formula  space group  case  expt.  functional  E$_{surf}$ [J/m2]
As2Te3O11  P-1  (010) surface, ending in O (out of AsTeO) over O, O, AsTe (out of AsTeO) and O  -  r2SCAN+rVV10  0.48
K$_3$NdV$_2$O$_8$  No. 11  (001)-oriented surface, O (out of KVO$_2$) termination above KVO (out of KVO$_2$) and 2 O  -  DFT-r2SCAN  0.70
Pt$_8$Al$_{21}$  No. 88  (101)-oriented surface, Al termination above PtAl$_2$  -  DFT-r2SCAN  1.45
Y$_2$Ir$_3$Si$_5$  No. 72  (021)-oriented surface, Y$_2$Ir$_3$Si$_5$ termination above Y$_2$Ir$_3$Si$_5$  -  DFT-r2SCAN  1.75
Cd$_2$SeS  No. 122  (001)-oriented surface, half a plane of Cd termination above SeS  -  r2SCAN+rVV10  0.65
ErTiSi  No. 129  (100)-oriented surface, ErTiSi termination above ErTiSi  -  DFT-r2SCAN  1.73
ferroelectric KDP (potassium dihydrogen phosphate)  -  (110)-oriented surface, H termination above HO$_2$  -  DFT-r2SCAN  0.29
calcium ferrate(IV)  No. 14  (10$\bar{1}$)-oriented surface, 2 O termination above O  -  DFT-r2SCAN  1.04
beta-strontium orthosilicate  -  (001)-oriented surface, Sr termination above O  -  DFT-r2SCAN  0.86
MgCu2-type BaRh$_2$  -  (110)-oriented surface, half a plane of Rh termination above BaRh  -  DFT-r2SCAN  1.04
CaGe  Cmcm  (001) surface, ending in CaGe over CaGe  -  DFT-r2SCAN  0.70
SrB$_4$S$_7$  No. 31  (110)-oriented surface, S termination above Sr  -  DFT-r2SCAN  0.47
Bi2OSe2  P4/nmm  (001) surface, ending in Se over Bi  -  r2SCAN+rVV10  0.28
Cs3BiO3  P213  (100) surface, ending in Cs2O over O  -  r2SCAN+rVV10  0.40
RbLuS$_2$  No. 166  (10$\bar{1}$4)-oriented surface, S termination above RbLu  -  r2SCAN+rVV10  0.52
Mn$_7$Pd$_9$  No. 139  (101)-oriented surface, half a plane of Mn$_2$Pd$_2$ termination above 2 Pd  -  DFT-r2SCAN  1.91
Nb$_2$Te$_3$O$_{11}$  No. 18  (011)-oriented surface, O (out of TeO$_2$) termination above O, O, Te, O, TeO (out of TeO$_2$) and O  -  DFT-r2SCAN  0.59
PrCoGa  Pnma  (101) surface, ending in Pr over Ga  -  DFT-r2SCAN  0.93
scheelite LuNbO4  I41/a  (001) surface, ending in 2 O over LuNb  -  DFT-r2SCAN  1.04
CuMgInTe$_3$  No. 8  (010)-oriented surface, CuMgInTe$_3$ termination above CuMgInTe$_3$  -  r2SCAN+rVV10  0.45
Y$_3$Au$_2$  No. 127  (100)-oriented surface, half a plane of Y termination above Au  -  DFT-r2SCAN  1.16
wurtzite CdS  P63mc  (21-30) surface, ending in CdS over CdS  -  r2SCAN+rVV10  0.55
Ba$_2$La$_3$Si$_7$  No. 189  (10$\bar{1}$0)-oriented surface, Si termination above Ba  -  DFT-r2SCAN  0.83
silicon  -  (100)-oriented surface, Si termination above Si  surface energy = 1.36 J/m² (diamond, single crystal, (100) face)  DFT-r2SCAN  1.50